First-principles data

| compound | system | theory | remark | ΔEco-ads of the two molecules prior to reaction (negative means binding) [eV] |
|---|---|---|---|---|
| amorphous SiO₂ with an OH coverage of 4.1 nm⁻² | etch step (*O)2SiF2 + HF(g) + NH3(g) → (*O)SiF3 + *OH + NH3(g) (HF breaking the Si-O back bond, with NH3 as the proton's relay; once the site has reacted with 1 HF), starting geometry around one Si atom: Si-F bonds of 1.57 and 1.57 Å, Si-O bonds of 1.61 and 1.61 Å, in a cell of 1.45 nm² | r2SCAN+rVV10 | not checked against measurements; a proton is already shared or passed in the adsorbed state; one patch of a glass that a learned potential made; one site of one small amorphous model; the surface is metastable, as it has a lower form | -1.68 |